According to GGA-PBEsol, HfZrN2 (P-6m2) has a compression modulus of 275 GPa.
At the PET-OMat-S+D3(BJ) (machine-learned potential) level, BiInSe<sub>3</sub> (P2<sub>1</sub>/m, no. 11) shows a compression modulus of 35 GPa.